First-principles data

PBEsol predicts that Li5Nb8O16 (P-3m1) has a shear modulus G of 57 GPa and a Young modulus of 143 GPa.